HSE06 on r2SCAN geometries run on amorphous InGaZnO4 (cooled at 3 K/ps), O atom (bonded to 1 In, 2 Ga and 1 Zn; 2.80 Å from the defect) at an O vacancy (charge 0; the missing O was bonded to 3 In; nearest metals In at 1.7 Å, In at 2.1 Å, In at 2.4 Å, Ga at 2.9 Å and Ga at 3.5 Å) (remark: such values missed their lab check; a learned potential made the glass) finished: C_Q(¹⁷O) = 5.71 MHz